Simulation summary

PBEsol run on perovskite-phase SrTiO3, (111) film clamped to the lattice of SrNbO3, space group Cc, pseudocubic axes a ≤ b ≤ c (remark: not checked against measurements; the cell is polar, so this may be a frozen ferroelectric's response; omits the quantum motion that keeps real SrTiO3 non-polar) finished: ionic polarization from formal charges = 28.2 μC/cm²
PBEsol run on perovskite-phase SrTiO3, (111) film clamped to the lattice of SrMoO3, space group Cc, pseudocubic axes a ≤ b ≤ c (remark: not checked against measurements; functionals give different space groups; the cell is polar, so this may be a frozen ferroelectric's response; omits the quantum motion that keeps real SrTiO3 non-polar) finished: ionic polarization from formal charges = 19.9 μC/cm²
PBEsol run on rutile TiO2 codoped with 1 Be_Ti and 2 Sb_Ti per 8 f.u., lowest-energy arrangement identified, zero stress, space group P1, ideal rutile cell setting with a ≤ b (remark: not checked against measurements; the rutile cell is partly reconstructed; the cell is polar, so this may be a frozen ferroelectric's response; undoped rutile TiO2 comes out much too soft; includes local shifts around the defects) finished: ionic polarization from formal charges = 29.4 μC/cm²
PBEsol run on silicon-alloyed rutile TiO2 containing 1 Si in place of Ti per 8 formula units, P1 film, (101) orientation, epitaxially clamped to SnO2, axes of the rutile aristotype (remark: not checked against measurements; the cell is polar, so this may be a frozen ferroelectric's response; undoped rutile TiO2 comes out much too soft; includes local shifts around the defects) finished: ionic polarization from formal charges = 4.3 μC/cm²
PBEsol run on Hf-substituted perovskite SrTiO3 (1 Hf on Ti sites per 4 formula units), (001) layer biaxially strained by +1%, P1 space group, pseudocubic a axis no longer than b (remark: not checked against measurements; for one orientation of the dopants; the cell is polar, so this may be a frozen ferroelectric's response; omits the quantum motion that keeps real SrTiO3 non-polar; includes local shifts around the defects) finished: ionic polarization from formal charges = 18.8 μC/cm²
LDA run on perovskite SrTiO3 with 4 Ba for Sr in 8 formula units, one quasi-random cell, (001) film at -1% biaxial strain, space group P42mc, pseudocubic axes a ≤ b (remark: not checked against measurements; for one orientation of the dopants; the cell is polar, so this may be a frozen ferroelectric's response; omits the quantum motion that keeps real SrTiO3 non-polar; includes local shifts around the defects) finished: ionic polarization from formal charges = 16.7 μC/cm²
r2SCAN+rVV10 run on Cd-substituted perovskite SrTiO3 (1 Cd on Sr sites per 4 formula units), stress-free, space group Cm, pseudocubic axes a ≤ b ≤ c (remark: not checked against measurements; functionals disagree on how polar it is; the cell is polar, so this may be a frozen ferroelectric's response; omits the quantum motion that keeps real SrTiO3 non-polar; includes local shifts around the defects) finished: ionic polarization from formal charges = 9.5 μC/cm²
r2SCAN+rVV10 run on rutile-structured TiO2 with Al-for-Ti and Cl-for-O substitutions (1 and 1, respectively, per 8-f.u. supercell), most stable of the configurations tested, unstressed, monoclinic Cm, axes as in ideal rutile with a ≤ b (remark: not checked against measurements; the cell is polar, so this may be a frozen ferroelectric's response; undoped rutile TiO2 comes out much too soft; includes local shifts around the defects) finished: ionic polarization from formal charges = 23.8 μC/cm²
r2SCAN+rVV10 run on perovskite-phase NaNbO3, stress-free, space group Cc, pseudocubic axes a ≤ b ≤ c (remark: not checked against measurements; functionals give different space groups; the cell is polar, so this may be a frozen ferroelectric's response) finished: ionic polarization from formal charges = 39.4 μC/cm²
PBEsol run on perovskite-phase PbTiO3, (001) film at +3% biaxial strain, space group Pmc21, pseudocubic axes a ≤ b (remark: not checked against measurements; functionals give different space groups; the cell is polar, so this may be a frozen ferroelectric's response) finished: ionic polarization from formal charges = 57.6 μC/cm²
r2SCAN+rVV10 run on Ca-substituted perovskite SrTiO3 (4 Ca on Sr sites per 8 formula units), 1 SQS, SG Pmm2, stress = 0, pseudocubic a ≤ b ≤ c (remark: not checked against measurements; the perovskite cell's tilts and polarity may come from its cation order; the cell is polar, so this may be a frozen ferroelectric's response; omits the quantum motion that keeps real SrTiO3 non-polar; includes local shifts around the defects) finished: ionic polarization from formal charges = 28.3 μC/cm²
r2SCAN+rVV10 run on Zr-alloyed anatase TiO2 with 3 Zr on the Ti sublattice per 8 formula units, one SQS supercell relaxed to zero stress, P2 symmetry, parent anatase axes, a ≤ b (remark: not checked against measurements; the cell is polar, so this may be a frozen ferroelectric's response; includes local shifts around the defects) finished: ionic polarization from formal charges = 1.7 μC/cm²
PBEsol run on rutile-structured TiO2 with In-for-Ti and Cl-for-O substitutions (1 and 1, respectively, per 8-f.u. supercell), most stable of the configurations tested, unstressed, monoclinic Cm, axes as in ideal rutile with a ≤ b (remark: not checked against measurements; the cell is polar, so this may be a frozen ferroelectric's response; undoped rutile TiO2 comes out much too soft; includes local shifts around the defects) finished: ionic polarization from formal charges = 19.6 μC/cm²
LDA run on La/Al co-substituted Sr4Ti3O10 (Ruddlesden-Popper phase, 2 La replacing Sr and 2 Al replacing Ti in 2 f.u.), lowest arrangement found, stress-free, space group P1, the ideal Ruddlesden-Popper cell's axes a ≤ b (remark: not checked against measurements; functionals disagree on whether it's polar; the cell is polar, so this may be a frozen ferroelectric's response; its symmetry isn't settled; includes local shifts around the defects) finished: ionic polarization from formal charges = 1.3 μC/cm²
r2SCAN+rVV10 run on rutile TiO2 with 1 Bi for Ti and 1 Ta for Ti in 8 formula units, lowest arrangement found, stress-free, space group Cm, the ideal rutile cell's axes a ≤ b (remark: not checked against measurements; the cell is polar, so this may be a frozen ferroelectric's response; undoped rutile TiO2 comes out much too soft; includes local shifts around the defects) finished: ionic polarization from formal charges = 18.0 μC/cm²
PBEsol run on (111) superlattice composed of the perovskites SrTiO3 and CaHfO3, 1 and 1 cation planes in turn, stress-free, space group Pc, pseudocubic axes a ≤ b ≤ c (remark: not checked against measurements; the cell is polar, so this may be a frozen ferroelectric's response; omits the quantum motion that keeps real SrTiO3 non-polar) finished: ionic polarization from formal charges = 2.8 μC/cm²
r2SCAN+rVV10 run on rutile TiO2 with 1 Al for Ti and 1 interstitial Li in 8 formula units, lowest arrangement found, stress-free, space group P1, the ideal rutile cell's axes a ≤ b (remark: not checked against measurements; the cell is polar, so this may be a frozen ferroelectric's response; undoped rutile TiO2 comes out much too soft; includes local shifts around the defects) finished: ionic polarization from formal charges = 6.1 μC/cm²
PBEsol run on TiO2:Y,Li (rutile, 1 Y_Ti + 1 Li_i in 8 f.u.), lowest-energy arrangement identified, zero stress, space group P1, ideal rutile cell setting with a ≤ b (remark: not checked against measurements; the cell is polar, so this may be a frozen ferroelectric's response; undoped rutile TiO2 comes out much too soft; includes local shifts around the defects) finished: ionic polarization from formal charges = 14.4 μC/cm²
r2SCAN+rVV10 run on rutile TiO2/SnO2 (100) superlattice, stress-free P2 phase, 3/3 cation-plane repeat, a, b, c directions of ideal rutile (remark: not checked against measurements; the cell is polar, so this may be a frozen ferroelectric's response; undoped rutile TiO2 comes out much too soft) finished: ionic polarization from formal charges = 14.5 μC/cm²
PBEsol run on anatase TiO2 with 1 Y for Ti and 1 Cl for O in 8 formula units, lowest arrangement found, stress-free, space group P1, the ideal anatase cell's axes a ≤ b (remark: not checked against measurements; functionals give different space groups; the cell is polar, so this may be a frozen ferroelectric's response; includes local shifts around the defects) finished: ionic polarization from formal charges = 6.6 μC/cm²
PBEsol run on rutile TiO2 with 2 Ti replaced by In and 1 oxygen vacancy in a supercell of 12 formula units, lowest-energy config. found, stress = 0, SG Pm, ideal rutile axes a ≤ b (remark: not checked against measurements; the rutile cell can't hold a distortion that may lower it; the cell is polar, so this may be a frozen ferroelectric's response; undoped rutile TiO2 comes out much too soft; includes local shifts around the defects) finished: ionic polarization from formal charges = 8.8 μC/cm²
r2SCAN+rVV10 run on perovskite-phase BaTiO3, (001) layer biaxially strained by -3%, P4mm space group, pseudocubic a axis no longer than b (remark: not checked against measurements; the cell is polar, so this may be a frozen ferroelectric's response) finished: ionic polarization from formal charges = 31.0 μC/cm²
r2SCAN+rVV10 run on perovskite SrTiO3 with 1 Ba for Sr in 4 formula units, (001) film at +2% biaxial strain, space group Pmm2, pseudocubic axes a ≤ b (remark: not checked against measurements; functionals give different space groups; for one orientation of the dopants; the cell is polar, so this may be a frozen ferroelectric's response; omits the quantum motion that keeps real SrTiO3 non-polar; includes local shifts around the defects) finished: ionic polarization from formal charges = 25.8 μC/cm²
LDA run on anatase TiO2 with 3 Sc for Ti and 1 interstitial Sc in 12 formula units, lowest arrangement found, stress-free, space group P1, the ideal anatase cell's axes a ≤ b (remark: not checked against measurements; the cell is polar, so this may be a frozen ferroelectric's response; includes local shifts around the defects) finished: ionic polarization from formal charges = 5.3 μC/cm²
LDA run on perovskite SrTiO3 supercell of 4 formula units with 2 Ti replaced by Nb and 1 Sr removed, lowest-energy configuration found, zero stress, space group C2, pseudocubic axes with a ≤ b ≤ c (remark: not checked against measurements; the cell is polar, so this may be a frozen ferroelectric's response; omits the quantum motion that keeps real SrTiO3 non-polar; includes local shifts around the defects) finished: ionic polarization from formal charges = 10.1 μC/cm²
PBEsol run on TiO2:Er,H (rutile, 1 Er_Ti + 1 H_i in 8 f.u.), lowest-energy arrangement identified, zero stress, space group P1, ideal rutile cell setting with a ≤ b (remark: not checked against measurements; the cell is polar, so this may be a frozen ferroelectric's response; undoped rutile TiO2 comes out much too soft; includes local shifts around the defects) finished: ionic polarization from formal charges = 16.5 μC/cm²
PBEsol run on rutile-structured TiO2 with Al-for-Ti and F-for-O substitutions (1 and 1, respectively, per 8-f.u. supercell), most stable of the configurations tested, unstressed, monoclinic Cm, axes as in ideal rutile with a ≤ b (remark: not checked against measurements; the cell is polar, so this may be a frozen ferroelectric's response; undoped rutile TiO2 comes out much too soft; includes local shifts around the defects) finished: ionic polarization from formal charges = 10.3 μC/cm²
LDA run on perovskite-phase SrTiO3, (111) film clamped to the lattice of SrIrO3, space group Cc, pseudocubic axes a ≤ b ≤ c (remark: not checked against measurements; functionals disagree on how polar it is; the cell is polar, so this may be a frozen ferroelectric's response; omits the quantum motion that keeps real SrTiO3 non-polar) finished: ionic polarization from formal charges = 7.9 μC/cm²
PBEsol run on (001) superlattice composed of the perovskites SrTiO3 and SrHfO3, 1 and 1 cation planes in turn, stress-free, space group Pc, pseudocubic axes a ≤ b (remark: not checked against measurements; the cell is polar, so this may be a frozen ferroelectric's response; its symmetry isn't settled; omits the quantum motion that keeps real SrTiO3 non-polar) finished: ionic polarization from formal charges = 14.9 μC/cm²
LDA run on anatase TiO2 with 1 Zn for Ti and 1 interstitial Zn in 8 formula units, lowest arrangement found, stress-free, space group P1, the ideal anatase cell's axes a ≤ b (remark: not checked against measurements; the cell is polar, so this may be a frozen ferroelectric's response; includes local shifts around the defects) finished: ionic polarization from formal charges = 9.6 μC/cm²
r2SCAN+rVV10 run on TiO2 (anatase, 8 f.u.) with Ti partially replaced by 2 Sc and 1 W, energetically most favorable arrangement found, no external stress, Cm space group, axes of the anatase parent cell with a ≤ b (remark: not checked against measurements; functionals disagree on whether it's polar; the cell is polar, so this may be a frozen ferroelectric's response; includes local shifts around the defects) finished: ionic polarization from formal charges = 2.8 μC/cm²
PBEsol run on perovskite-phase SrTiO3, (111) film clamped to the lattice of SrRuO3, space group R3c, pseudocubic axes a ≤ b ≤ c (remark: not checked against measurements; functionals disagree on whether it's polar; the cell is polar, so this may be a frozen ferroelectric's response; omits the quantum motion that keeps real SrTiO3 non-polar) finished: ionic polarization from formal charges = 14.0 μC/cm²